Simulation summary

We ran DFT-r2SCAN on the MgPtIn4 (100) surface (I4/mcm) (d_slab = 10.3 Å) (remark: doubtful) and found that its density of states within about 0.2 eV of the Fermi level is 0.540 states/eV per atom.

When the YbAuIn2 (001) surface (Cmcm) (d_slab = 15.0 Å) is calculated with DFT-HSE06 (remark: doubtful), the density of states within about 0.2 eV of the Fermi level is 0.406 states/eV per atom.